First-principles data

r2SCAN+rVV10//rev-vdW-DF2 gives Hhfac adsorbed on Al/Cu-terminated η2-CuAl(001) (axes b < c < a) (Hhfac: hexafluoroacetylacetone (enol)) (remark: the same calculation in rev-vdW-DF2 missed its lab check on binding energies) an adsorption free energy in the harmonic approximation at 200 °C and 10 Pa of -1.74 eV, an adsorption free energy in the harmonic approximation at 300 °C and 10 Pa of -1.43 eV and an adsorption free energy in the harmonic approximation at 400 °C and 10 Pa of -1.13 eV.
rev-vdW-DF2 gives CO2 on the Al-terminated (100) surface of NiAl (remark: this method missed its lab check on binding energies) an adsorption free energy in the harmonic approximation at 200 °C and 10 Pa of -0.93 eV, an adsorption free energy in the harmonic approximation at 300 °C and 10 Pa of -0.68 eV and an adsorption free energy in the harmonic approximation at 400 °C and 10 Pa of -0.43 eV.
optB88-vdW//rev-vdW-DF2 gives CH3NH2* on Al/Cu-terminated θ-CuAl2(101) (remark: the same calculation in rev-vdW-DF2 missed its lab check on binding energies) an adsorption free energy in the harmonic approximation at 200 °C and 10 Pa of 0.17 eV, an adsorption free energy in the harmonic approximation at 300 °C and 10 Pa of 0.41 eV and an adsorption free energy in the harmonic approximation at 400 °C and 10 Pa of 0.64 eV.